| formula | symmetry | system | theory | workfunction [eV] | measured |
|---|---|---|---|---|---|
| TiNbRu2(212) | P4/mmm, tetragonal | - | PBEsol | 3.97 | - |
| C49 titanium disilicide(111) | Cmcm, orthorhombic | - | r2SCAN+rVV10 | 4.37 | TiSi2 (Fddd): work function 3.95 eV |
| ThCr2Si2-type BaPd2As2(105) | - | - | r²SCAN | 3.03 | - |
| Ti2CBr2 | P-3m1 | (0001) surface | r2SCAN+D4 | 4.34 | - |
| ErMgHg2 | Fm-3m | (211) surface | r²SCAN | 3.70 | - |
| KAg3Au2(21-30) | P6/mmm, hexagonal | - | r²SCAN | 3.38 | - |
| Fe2Co7Al2B8(110) | I-4m2, tetragonal | - | r²SCAN | 5.05 | - |
| fluorite-type copper dialuminide(210) | Fm-3m, cubic | - | r²SCAN | 4.30 | - |
| Ni4Pt(231) | I4/m, tetragonal | - | r²SCAN | 4.65 | - |
| BaCaHg4 | P6/mmm | (11-23) surface | r²SCAN | 2.95 | - |
| Li4ZnGa2 | Cmcm | (110) surface | r²SCAN | 3.49 | - |
| Ac2AgIn(111) | Fm-3m, cubic | - | r2SCAN+rVV10 | 2.89 | - |